Computed values

* a bilayer of α-In2Se3-type Ga2Te3 (fourfold side down) sliding from AbBcA BcCaB to AbBcA CaAbC stacking, sites lettered from the bottom, anions in capitals: rev-vdW-DF2 (remark: not checked against measurements; rough, as the gap is nearly or fully closed; a layer's own planes slip at some shifts, so it may keep its form only by symmetry) change in the vacuum-to-vacuum electric potential difference, top minus bottom 51.3 mV, switchable vertical polarization in 2D (half the absolute difference in areal dipole density between the two states) 0.227 pC/m